B2H6 adsorbed on silicon (100)-(2×1) terminated with one F per dimer atom, coverage 0.85 × 10¹⁴ cm⁻², molecular state
functional: ωB97M-V//r²SCAN+rVV10
remark: not checked against measurements
E_ads (negative for stable adsorption): -0.29 eV